DFT results

[PBEsol] intermetallic Y2PtAl in No. 123, neutral Al vacancy (V_{Al}), 32-atom supercell, referenced to the pure elements: defect formation energy = 1.19 eV
[SevenNet-0 (machine-learned potential)] Y3InO (yttrium indium oxide) in No. 194, neutral H interstitial defect (H_{i}), 30-atom supercell, referenced to the pure elements: defect formation energy = -0.96 eV
[r²SCAN+SOC] intermetallic PdCu2In in No. 123, neutral In vacancy (V_{In}), 32-atom supercell, referenced to the pure elements: defect formation energy = 1.60 eV
[HSE06] ScZrCoGe2 in C2/m, neutral Co-on-Sc antisite, 30-atom cell, from the pure elements (remark: doubtful: it includes the strain energy of another functional's geometry): defect formation energy = 0.24 eV